DFT results

rutile HfO₂, carbon replacing oxygen; r2SCAN with HSE06 band edges (remark: further charges may be stable); transition level above valence band (+4/0) 2.57 eV; transition level below conduction band (+4/0) 3.06 eV; transition level above valence band (0/-1) 2.62 eV; transition level below conduction band (0/-1) 3.01 eV; transition level above valence band (-1/-2) 3.25 eV; transition level below conduction band (-1/-2) 2.39 eV
Ti8Al4CN3 [P-3m1], (10-10) surface, ending in 2 Al (out of Ti4Al2) over 4 Ti (out of Ti4Al2) and CN3; r2SCAN; work function 4.0 eV
M-type GdTaO4 [C2/c], O migration by the vacancy mechanism, charge: -2, path: the easiest; HSE06 on a learned potential's paths; migration barrier 0.66 eV
orthorhombic Mg1 N2 Sn1 [Pna2₁], tin vacancy defect; HSE06 (remark: further charges may be stable); transition level above valence band (+4/+3) 0.03 eV; transition level below conduction band (+4/+3) 2.24 eV; transition level above valence band (+3/+2) 0.42 eV; transition level below conduction band (+3/+2) 1.85 eV; transition level above valence band (+2/0) 1.43 eV; transition level below conduction band (+2/0) 0.84 eV
orthorhombic Ba2 Se3 Zn1 (101) [Pnma], top layer a half-occupied layer of Zn, then 2 Se, from the bulk band edges; HSE06; electron affinity 3.0 eV
orthorhombic In2 Ir2 Pd1 Sn1 Y3 (131) [Amm2], top layer PdIn, then Y; r2SCAN; work function 4.0 eV
Ba(AsF6)F [P-1], Y on Ba's site, in the growth that favours it most; r2SCAN with HSE06 band edges; formation energy with Fermi level at valence band top (charge +1) -2.18 eV; formation energy with Fermi level at valence band top (charge 0) 2.34 eV; formation energy with Fermi level at valence band top (charge -1) 5.73 eV
Cd₀.₉₃₂Ge₀.₀₆₈Se [P6₃mc], random alloy; r2SCAN+rVV10; formation energy -0.7 eV per atom